Computed values

DFT (PBEsol) predicts that the (010) HfFeB4 surface (Cmmm) (t_film = 9.0 Å) has a D(E) averaged from about 0.2 eV below to about 0.2 eV above E_F of 0.364 states/eV per atom.
AM05 gives SrLaRu2Ge2 (P4mm) a D(E) averaged from about 0.4 eV below to about 0.4 eV above E_F of 0.656 states/eV per atom.